Calculated properties

Q: What does PET-OMat-S (machine-learned potential) give for Ag₂Co₃Rh (P1)?
A: The average volume per atom is 14 A^3/atom.

Q: What does MACE-MPA-0 (machine-learned potential) give for Sn₅GaFe₈Ge₂ (I4/mmm)?
A: The average volume per atom is 15 A^3/atom.

Q: What does GGA-PBEsol give for Au₂Ba₃Ge₄ (C2/m)?
A: The average volume per atom is 27 A^3/atom.

Task: estimate the BEEF-vdW result for molybdenum triselenide (Cmcm).
Answer: average volume per atom 26 A^3/atom